crystal  symmetry  system  functional  calculated bandgap [eV]
TiCu2Al(110) surface  Fm-3m, No. 225  8.4 Å film  hybrid DFT (HSE06)  0.00
Ni4Zn3Ge  I4/mmm, No. 139  -  hybrid DFT (HSE06)  0.00